(0001)-oriented crystalline SiO2 (α-quartz) with 9.7 geminal surface hydroxyls per nm², C atom (in C4H12N, which has no bond to the surface; bonded to 2 H, N and C; one of 2 alike) of reacted HNEt2 (turned into C4H12N (with H from the slab, with no bond to the surface)), adsorbate coverage of 0.70 per nm²
functional: PBEsol ΔSCF on r2SCAN+rVV10 geometries
remark: not checked against measurements; other products may be lower
core-level C 1s binding-energy shift (relative to C bonded to 2 H, N and C in gaseous HNEt2): 1.12 eV

hydroxylated monoclinic ZrO2(-111), with 4.5 bridging OH per nm², C atom (bonded to 3 H and C; C-C 1.53 Å; one of 2 alike) of intact adsorbed GaEt3, coverage 0.75 per nm²
functional: r2SCAN ΔSCF on r2SCAN+rVV10 geometries
remark: not checked against measurements; a bond of the surface opens
C 1s core-level shift with respect to C bound to 3 H and one C in gas-phase triethylgallium: -1.28 eV
initial-state part of the C 1s shift (relative to C bonded to 3 H and C in gaseous GaEt3): -0.24 eV
screening contribution to the C 1s CLS vs. C bonded to 3 H and C in gas-phase triethylgallium: -1.04 eV